| crystal | theory | remark | reaction enthalpy at 298 K [eV] |
|---|---|---|---|
| the reaction MoO2I2(g) + 3/2 HCHO(g) → Mo(s) + 3/2 CO2(g) + 1/2 H2O(g) + 2 HI(g) | ωB97M-V with measured sublimation enthalpies | this method missed its lab check | -1.82 |